- SrGaAl2Si [P-3m1, No. 164], -2% uniaxial strain along [1-100]: r²SCAN theoretical band gap 0.0 eV